Calculated properties

Q: What does HSE06 on r2SCAN geometries give for bulk GaN (P63mc) in which selenium occupies 2.78% of the nitrogen positions (impurity density 1.2×10²¹ cm⁻³) (periodic neutral impurities, r2SCAN lattice of the undoped host, spin-orbit coupling neglected) (remark: not checked against measurements)?
A: The v_doped/v_undoped (band velocity at the Fermi surface, supercell folding corrected) is 1.01, the unfolded spectral weight at the Fermi level is 93 %, the Se-derived fraction of the band at the Fermi level EF is 0.7 % and the projected weight of the undoped band on the atom to be replaced, at the Fermi surface is 1.8 %.

Q: What does TASK on r2SCAN geometries give for F-43m InAs containing 6.6×10²⁰ cm⁻³ of Sn_In defects (3.7% of In sites) (periodically repeated neutral impurity, at the pure host's r2SCAN+rVV10 lattice constants, SOC not included) (remark: not checked against measurements; the band is ill-defined at some k-points)?
A: The v_doped/v_undoped (band velocity at the Fermi surface, supercell folding corrected) is 1, the unfolded spectral weight at the Fermi level is 91 %, the Sn-derived fraction of the band at the Fermi level EF is 4.8 % and the projected weight of the undoped band on the atom to be replaced, at the Fermi surface is 2.2 %.

Q: What does TASK on r2SCAN+rVV10 geometries give for 2H-WSe2 (P63/mmc) with As on 2.08% of the Se sites (6.7×10²⁰ cm⁻³) (bulk layered crystal, periodic array of neutral dopants, at the undoped r2SCAN+rVV10 lattice, no spin-orbit coupling) (remark: not checked against measurements)?
A: The v_doped/v_undoped (band velocity at the Fermi surface, supercell folding corrected) is 0.97, the unfolded spectral weight at the Fermi level is 82 %, the As-derived fraction of the band at the Fermi level EF is 3.6 % and the projected weight of the undoped band on the atom to be replaced, at the Fermi surface is 0.5 %.

Task: estimate the HSE06 on r2SCAN geometries result for P6_3mc ZnO with a substitutional In_Zn concentration of 8.8×10²⁰ cm⁻³ (2.08% of Zn sites) (periodic neutral impurities, r2SCAN lattice of the undoped host, spin-orbit coupling neglected) (remark: not checked against measurements).
Answer: v_doped/v_undoped (band velocity at the Fermi surface, supercell folding corrected) 1.01, unfolded spectral weight at the Fermi level 93 %, In-derived fraction of the band at the Fermi level EF 6.7 % and projected weight of the undoped band on the atom to be replaced, at the Fermi surface 1.0 %

Q: What does r2SCAN give for GaAs (F-43m) at 6.25% Te occupancy of the As site (1.4×10²¹ Te atoms per cm³) (periodic neutral impurities, r2SCAN lattice of the undoped host, spin-orbit coupling neglected) (remark: not checked against measurements)?
A: The v_doped/v_undoped (band velocity at the Fermi surface, supercell folding corrected) is 0.99, the unfolded spectral weight at the Fermi level is 98 %, the Te-derived fraction of the band at the Fermi level EF is 3.9 % and the projected weight of the undoped band on the atom to be replaced, at the Fermi surface is 2.4 %.

Task: estimate the HSE06 on r2SCAN geometries result for Sn-substituted InGaZnO4 (R3m, 11.1% of the Ga sublattice, 1.4×10²¹ cm⁻³) (layered Ga/Zn ordering, periodically repeated neutral impurities, r2SCAN lattice of the pure host crystal, spin-orbit coupling not included) (remark: not checked against measurements).
Answer: v_doped/v_undoped (band velocity at the Fermi surface, supercell folding corrected) 1.02, unfolded spectral weight at the Fermi level 90 %, Sn-derived fraction of the band at the Fermi level EF 8.8 % and projected weight of the undoped band on the atom to be replaced, at the Fermi surface 1.8 %

Task: estimate the r2SCAN result for Bi-doped Ge (Fd-3m, 6.8×10²⁰ cm⁻³, 1.56 at.% substitutional Bi) (non-SOC calculation, ordered array of neutral impurities, host at its undoped r2SCAN lattice constants, conduction band edge defined at L) (remark: not checked against measurements).
Answer: v_doped/v_undoped (band velocity at the Fermi surface, supercell folding corrected) 0.98, unfolded spectral weight at the Fermi level 91 %, Bi-derived fraction of the band at the Fermi level EF 6.3 % and projected weight of the undoped band on the atom to be replaced, at the Fermi surface 1.6 %

Task: estimate the HSE06 on r2SCAN geometries result for monoclinic β-Ga2O3 (C2/m) with 2.78% of the O atoms replaced by Cl (1.6×10²¹ cm⁻³) (r2SCAN cell dimensions of the dopant-free crystal, periodic neutral dopants, site 3-fold coordinated by Ga (1 of these tetrahedral), local point group m, spin-orbit effects excluded) (remark: not checked against measurements).
Answer: v_doped/v_undoped (band velocity at the Fermi surface, supercell folding corrected) 1.03, unfolded spectral weight at the Fermi level 96 %, Cl-derived fraction of the band at the Fermi level EF 1.5 % and projected weight of the undoped band on the atom to be replaced, at the Fermi surface 1.5 %

Q: What does r2SCAN give for F-43m InAs containing 5.6×10²⁰ cm⁻³ of Si_As defects (3.12% of As sites) (periodically repeated neutral impurity, at the pure host's r2SCAN+rVV10 lattice constants, SOC not included) (remark: not checked against measurements)?
A: The v_doped/v_undoped (band velocity at the Fermi surface, supercell folding corrected) is 1.01, the unfolded spectral weight at the Fermi level is 90 %, the Si-derived fraction of the band at the Fermi level EF is 4.8 % and the projected weight of the undoped band on the atom to be replaced, at the Fermi surface is 2.3 %.

Task: estimate the HSE06 on r2SCAN geometries result for In2O3:Y (Ia-3, 6.25% of In sites, [Y] = 1.9×10²¹ cm⁻³) (periodically repeated neutral dopants, site with 6 O neighbors and point symmetry 2, r2SCAN lattice constants of the pristine host, no SOC) (remark: not checked against measurements; another form is close in energy, and other methods may prefer it).
Answer: CB velocity ratio (doped/undoped, corrected for zone folding, at the EF expected for 1 e⁻ per dopant) 0.99, Bloch spectral weight of the unfolded CB where EF would lie if each dopant donated one electron 95 %, fraction of conduction-band weight on yttrium at the level one electron per dopant would fill to 1.3 % and host CB weight on the substitution site before doping (at EF for one electron per dopant) 3.2 %

Task: estimate the LAK on r2SCAN+rVV10 geometries result for 2H-MoSe2 (space group P63/mmc) with As replacing 2.08% of the Se atoms (6.7×10²⁰ cm⁻³) (bulk layered host at its undoped r2SCAN+rVV10 lattice constants, regularly spaced neutral dopants, without spin-orbit effects) (remark: not checked against measurements).
Answer: v_doped/v_undoped (band velocity at the Fermi surface, supercell folding corrected) 0.96, unfolded spectral weight at the Fermi level 79 %, As-derived fraction of the band at the Fermi level EF 3.7 % and projected weight of the undoped band on the atom to be replaced, at the Fermi surface 0.5 %

Task: estimate the r2SCAN result for InAs (F-43m) at 6.25% Ga occupancy of the In site (1.1×10²¹ Ga atoms per cm³) (periodically repeated neutral impurity, at the pure host's r2SCAN+rVV10 lattice constants, SOC not included) (remark: not checked against measurements).
Answer: CB velocity ratio (doped/undoped, corrected for zone folding, at the EF expected for 1 e⁻ per dopant) 1, Bloch spectral weight of the unfolded CB where EF would lie if each dopant donated one electron 98 %, fraction of conduction-band weight on gallium at the level one electron per dopant would fill to 4.1 % and host CB weight on the substitution site before doping (at EF for one electron per dopant) 3.4 %